Simulation summary

r2SCAN meta-GGA predicts that an O atom (bonded to 3 In; 3.06 Å from the defect) at an O vacancy holding one H (charge -1; as H on metal; the missing O was bonded to 2 In and 1 Ga; nearest metals Ga at 1.6 Å, In at 1.6 Å, In at 2.8 Å, Ga at 3.2 Å and Zn at 3.5 Å) in amorphous mixed oxide of indium, gallium and zinc in the atomic proportions 2:1:2 (remark: such values missed their lab check; a learned potential made the glass; it may ionize in a larger cell; metals trap two of the electrons, and in HSE06 such forms are almost never as stable as charge +1) has a quadrupole coupling C_Q of ¹⁷O of 4.62 MHz and a field-gradient asymmetry η of 0.32.
HSE06 on r2SCAN geometries gives an O atom (bonded to 2 Ga and 1 Zn; 3.86 Å from the defect) at interstitial H (charge -1; as H on metal; nearest metals Zn at 1.7 Å, Zn at 1.8 Å, Ga at 3.1 Å, Zn at 3.1 Å and Ga at 3.2 Å) in amorphous mixed oxide of indium, gallium and zinc in the atomic proportions 3:2:1 (remark: such values missed their lab check; a learned potential made the glass; usually not the lowest form at this charge) a quadrupole coupling C_Q of ¹⁷O of 5.20 MHz.
HSE06 on r2SCAN geometries predicts that an O atom (bonded to 2 In and 2 Zn; 3.49 Å from the defect) at an O vacancy (charge 0; the missing O was bonded to 1 In and 2 Zn; nearest metals Zn at 1.7 Å, In at 1.8 Å, Zn at 2.4 Å, In at 3.5 Å and In at 3.5 Å) in amorphous In-Zn oxide (In:Zn = 2:1) (remark: such values missed their lab check; a learned potential made the glass; includes a lasting rearrangement of the glass) has a quadrupole coupling C_Q of ¹⁷O of -1.85 MHz.
LAK on r2SCAN geometries gives an O atom (bonded to 3 In and 1 Ga; 3.20 Å from the defect) at interstitial H (charge +1; as a hydroxyl; nearest metals In at 2.5 Å, In at 2.5 Å, In at 2.7 Å, Ga at 2.7 Å and Ga at 2.7 Å) in a-In-Ga-O (cation ratio In:Ga = 1:2) (remark: such values missed their lab check; a learned potential made the glass) a quadrupole coupling C_Q of ¹⁷O of -1.71 MHz.
r2SCAN meta-GGA predicts that an O atom (bonded to 4 Ga at 1.91 to 2.23 Å) in Ga2O3 (amorphous) (defect-free, quenched sample 8) (remark: such values missed their lab check; a learned potential made the glass) has a quadrupole coupling C_Q of ¹⁷O of 2.23 MHz and a field-gradient asymmetry η of 0.71.
HSE06 on r2SCAN geometries gives an O atom (bonded to 2 In and 1 Zn; 3.45 Å from the defect) at an O vacancy with one H 3.2 Å away (charge -1; as H on metal; the missing O was bonded to 3 In and 1 Ga; the metals nearest to the vacant site are Zn at 1.4 Å, In at 1.8 Å, In at 2.3 Å, Ga at 3.0 Å and Ga at 3.5 Å) in InGaZnO4 in a low-density amorphous state at 5.53 g/cm³ (remark: such values missed their lab check; a learned potential made the glass; metals trap two of the electrons, and in HSE06 such forms are almost never as stable as charge +1; includes a lasting rearrangement of the glass) a quadrupole coupling C_Q of ¹⁷O of 4.81 MHz.
LAK on r2SCAN geometries predicts that an O atom (bonded to 2 In and 1 Ga; 3.20 Å from the defect) at interstitial H (charge -1; as H on metal; nearest metals In at 1.9 Å, In at 2.0 Å, In at 2.3 Å, Ga at 3.2 Å and In at 3.3 Å) in a-In-Ga-O (cation ratio In:Ga = 2:1) (remark: such values missed their lab check; a learned potential made the glass; usually not the lowest form at this charge) has a quadrupole coupling C_Q of ¹⁷O of 5.27 MHz.
r2SCAN meta-GGA predicts that an O atom (bonded to 2 Ga and 2 Zn at 1.85 to 2.48 Å) in a-Ga-Zn-O (cation ratio Ga:Zn = 5:1) (defect-free, quenched sample 6) (remark: such values missed their lab check; a learned potential made the glass) has a quadrupole coupling C_Q of ¹⁷O of 4.77 MHz and a field-gradient asymmetry η of 0.87.
r2SCAN meta-GGA gives an O atom (bonded to 3 In; 2.86 Å from the defect) at an O vacancy (charge +2; the missing O was bonded to 3 In; nearest metals In at 2.5 Å, In at 2.6 Å, In at 2.6 Å, In at 3.4 Å and In at 3.4 Å) in amorphous In-Zn oxide (In:Zn = 5:1) (remark: such values missed their lab check; a learned potential made the glass) a quadrupole coupling C_Q of ¹⁷O of 5.45 MHz and a field-gradient asymmetry η of 0.20.
HSE06 on r2SCAN geometries gives an O atom (bonded to 4 In at 2.07 to 2.28 Å) in a-In-Ga-O (cation ratio In:Ga = 1:1) (defect-free, quenched sample 7) (remark: such values missed their lab check; a learned potential made the glass) a quadrupole coupling C_Q of ¹⁷O of -2.93 MHz.
r2SCAN meta-GGA gives an O atom (bonded to 2 Ga and 1 Zn at 1.82 to 2.01 Å) (the lower in coupling of 2 such) in a-Ga-Zn-O (cation ratio Ga:Zn = 2:1) (defect-free, quenched sample 7) (remark: such values missed their lab check; a learned potential made the glass) a quadrupole coupling C_Q of ¹⁷O of -3.69 MHz and a field-gradient asymmetry η of 0.84.
HSE06 on r2SCAN geometries gives an O atom (bonded to 2 In and 1 Ga at 1.86 to 2.19 Å) in amorphous mixed oxide of indium, gallium and zinc in the atomic proportions 3:1:1 (defect-free, quenched sample 6) (remark: such values missed their lab check; a learned potential made the glass) a quadrupole coupling C_Q of ¹⁷O of 5.42 MHz.
r2SCAN meta-GGA gives an O atom (bonded to 1 In and 3 Zn; 3.38 Å from the defect) at interstitial H (charge -1; as H on metal; nearest metals Zn at 1.7 Å, In at 1.9 Å, Zn at 2.2 Å, Zn at 3.3 Å and In at 3.5 Å) in amorphous In-Ga-Zn oxide (In:Ga:Zn = 5:1:6) (remark: such values missed their lab check; a learned potential made the glass; usually not the lowest form at this charge) a quadrupole coupling C_Q of ¹⁷O of 2.72 MHz and a field-gradient asymmetry η of 0.84.
LAK on r2SCAN geometries predicts that an O atom (bonded to 4 Zn; 3.03 Å from the defect) at interstitial H (charge +1; as a hydroxyl; nearest metals Ga at 2.4 Å, In at 2.5 Å, Zn at 2.6 Å, Zn at 2.7 Å and In at 3.2 Å) in amorphous In-Ga-Zn oxide (In:Ga:Zn = 2:1:3) (remark: such values missed their lab check; a learned potential made the glass; includes a lasting rearrangement of the glass) has a quadrupole coupling C_Q of ¹⁷O of 1.66 MHz.
HSE06 on r2SCAN geometries predicts that an O atom (bonded to 2 In and 1 Ga; 3.81 Å from the defect) at an O vacancy holding two H (charge +2; as one H on metal and a hydroxyl; the missing O was bonded to 1 In and 2 Ga; nearest metals Ga at 1.8 Å, In at 2.2 Å, Ga at 2.5 Å, Ga at 3.4 Å and Ga at 3.8 Å) in amorphous mixed oxide of indium, gallium and zinc in the atomic proportions 2:3:1 (remark: such values missed their lab check; a learned potential made the glass) has a quadrupole coupling C_Q of ¹⁷O of 3.33 MHz.
r2SCAN meta-GGA predicts that an O atom (bonded to 1 In and 3 Zn at 1.91 to 2.40 Å) in a-In-Zn-O (cation ratio In:Zn = 1:2) (defect-free, quenched sample 3) (remark: such values missed their lab check; a learned potential made the glass) has a quadrupole coupling C_Q of ¹⁷O of 3.09 MHz and a field-gradient asymmetry η of 0.87.
r2SCAN meta-GGA predicts that an O atom (bonded to 3 Ga at 1.85 to 1.92 Å) in amorphous mixed oxide of indium, gallium and zinc in the atomic proportions 1:2:1 (defect-free, quenched sample 7) (remark: such values missed their lab check; a learned potential made the glass) has a quadrupole coupling C_Q of ¹⁷O of 4.76 MHz and a field-gradient asymmetry η of 0.37.
r2SCAN meta-GGA predicts that an O atom (bonded to 4 Zn; 3.17 Å from the defect) at interstitial H (charge -1; as H on metal; nearest metals Zn at 1.7 Å, Zn at 1.8 Å, Zn at 2.9 Å, Zn at 3.0 Å and Ga at 3.1 Å) in a-Ga-Zn-O (cation ratio Ga:Zn = 1:5) (remark: such values missed their lab check; a learned potential made the glass; usually not the lowest form at this charge) has a quadrupole coupling C_Q of ¹⁷O of 2.56 MHz and a field-gradient asymmetry η of 0.81.
HSE06 on r2SCAN geometries predicts that an O atom (bonded to 3 Ga at 1.86 to 1.94 Å) in amorphous mixed oxide of indium, gallium and zinc in the atomic proportions 1:4:1 (defect-free, quenched sample 8) (remark: such values missed their lab check; a learned potential made the glass) has a quadrupole coupling C_Q of ¹⁷O of 5.52 MHz.
HSE06 on r2SCAN geometries gives an O atom (bonded to 4 Zn; 3.18 Å from the defect) at interstitial H (charge -1; as a hydroxyl; nearest metals Zn at 2.3 Å, Zn at 2.7 Å, Zn at 2.7 Å, Ga at 2.8 Å and In at 2.8 Å) in amorphous mixed oxide of indium, gallium and zinc in the atomic proportions 1:1:4 (remark: such values missed their lab check; a learned potential made the glass; metals trap two of the electrons, and in HSE06 such forms are almost never as stable as charge +1; includes a lasting rearrangement of the glass) a quadrupole coupling C_Q of ¹⁷O of -2.61 MHz.
HSE06 on r2SCAN geometries gives an O atom (bonded to 2 Ga and 2 Zn at 1.88 to 2.11 Å) in a-Ga-Zn-O (cation ratio Ga:Zn = 1:1) (defect-free, quenched sample 3) (remark: such values missed their lab check; a learned potential made the glass; the sign means little, as η is near 1) a quadrupole coupling C_Q of ¹⁷O of -2.46 MHz.
HSE06 on r2SCAN geometries gives an O atom (bonded to 3 Ga; to 1 In and 2 Ga without the defect; 2.57 Å from the defect) at interstitial H (charge -1; as a hydroxyl; nearest metals Ga at 2.3 Å, Ga at 2.5 Å, Ga at 2.6 Å, Ga at 2.7 Å and Ga at 2.7 Å) in a-In-Ga-O (cation ratio In:Ga = 1:5) (remark: such values missed their lab check; a learned potential made the glass; metals trap two of the electrons, and in HSE06 such forms are almost never as stable as charge +1; includes a lasting rearrangement of the glass) a quadrupole coupling C_Q of ¹⁷O of -4.54 MHz.
r2SCAN meta-GGA gives an O atom (bonded to 2 In and 1 Ga at 1.84 to 2.30 Å) in amorphous In-Ga oxide (In:Ga = 3:1) (defect-free, quenched sample 8) (remark: such values missed their lab check; a learned potential made the glass) a quadrupole coupling C_Q of ¹⁷O of 5.11 MHz and a field-gradient asymmetry η of 0.26.
LAK on r2SCAN geometries gives an O atom (bonded to 4 In; 3.47 Å from the defect) at interstitial H (charge -1; as H on metal; nearest metals In at 1.7 Å, Zn at 2.2 Å, Ga at 3.0 Å, In at 3.1 Å and In at 3.5 Å) in amorphous mixed oxide of indium, gallium and zinc in the atomic proportions 10:1:1 (remark: such values missed their lab check; a learned potential made the glass; usually not the lowest form at this charge; includes a lasting rearrangement of the glass) a quadrupole coupling C_Q of ¹⁷O of 2.16 MHz.
r2SCAN meta-GGA predicts that an O atom (bonded to 3 In; 2.86 Å from the defect) at an O vacancy holding one H (charge +1; as H on metal; the missing O was bonded to 3 In; nearest metals In at 2.1 Å, In at 2.2 Å, In at 2.2 Å, In at 3.0 Å and In at 3.5 Å) in amorphous mixed oxide of indium, gallium and zinc in the atomic proportions 4:1:1 (remark: such values missed their lab check; a learned potential made the glass; the sign means little, as η is near 1) has a quadrupole coupling C_Q of ¹⁷O of 3.67 MHz and a field-gradient asymmetry η of 0.94.
r2SCAN meta-GGA predicts that an O atom (bonded to 1 In and 3 Zn; 3.51 Å from the defect) at two interstitial H from a split H2 (charge 0; as one H on metal and a hydroxyl; the metals nearest to either H are Zn at 1.6 Å, Zn at 2.3 Å, Zn at 2.4 Å, Zn at 2.4 Å and Zn at 2.6 Å) in a-In-Zn-O (cation ratio In:Zn = 1:3) (remark: such values missed their lab check; a learned potential made the glass) has a quadrupole coupling C_Q of ¹⁷O of -2.30 MHz and a field-gradient asymmetry η of 0.86.
LAK on r2SCAN geometries gives an O atom (bonded to 3 Zn; to 1 In and 3 Zn without the defect; 3.46 Å from the defect) at an O vacancy (charge +2; the missing O was bonded to 1 Ga and 3 Zn; nearest metals Zn at 2.2 Å, Zn at 2.3 Å, Zn at 2.3 Å, Ga at 2.7 Å and Zn at 3.2 Å) in amorphous mixed oxide of indium, gallium and zinc in the atomic proportions 1:1:2 (remark: such values missed their lab check; a learned potential made the glass) a quadrupole coupling C_Q of ¹⁷O of 1.67 MHz.
HSE06 on r2SCAN geometries predicts that an O atom (bonded to 4 In; to 3 In without the defect; 2.19 Å from the defect) at interstitial H (charge -1; as a hydroxyl; nearest metals In at 2.4 Å, In at 2.6 Å, In at 2.6 Å, In at 2.9 Å and In at 2.9 Å) in In2O3 (amorphous) (remark: such values missed their lab check; a learned potential made the glass; it may ionize in a larger cell; metals trap two of the electrons, and in HSE06 such forms are almost never as stable as charge +1; includes a lasting rearrangement of the glass) has a quadrupole coupling C_Q of ¹⁷O of -3.33 MHz.
HSE06 on r2SCAN geometries gives an O atom (bonded to 1 Ga and 3 Zn; 3.10 Å from the defect) at an O vacancy with one H 3.8 Å away (charge -1; as H on metal; the missing O was bonded to 2 Ga and 1 Zn; the metals nearest to the vacant site are Zn at 1.7 Å, Ga at 1.8 Å, Zn at 2.1 Å, Zn at 2.4 Å and Zn at 2.8 Å) in a-Ga-Zn-O (cation ratio Ga:Zn = 1:2) (remark: such values missed their lab check; a learned potential made the glass; metals trap two of the electrons, and in HSE06 such forms are almost never as stable as charge +1) a quadrupole coupling C_Q of ¹⁷O of 1.81 MHz.
LAK on r2SCAN geometries predicts that an O atom (bonded to 2 In and 2 Zn; 2.38 Å from the defect) at an O vacancy holding two H (charge +2; as one H on metal and a hydroxyl; the missing O was bonded to 1 Ga and 3 Zn; nearest metals Ga at 1.6 Å, Zn at 2.1 Å, Zn at 2.1 Å, Zn at 2.6 Å and In at 3.4 Å) in amorphous mixed oxide of indium, gallium and zinc in the atomic proportions 1:3:6 (remark: such values missed their lab check; a learned potential made the glass) has a quadrupole coupling C_Q of ¹⁷O of 1.63 MHz.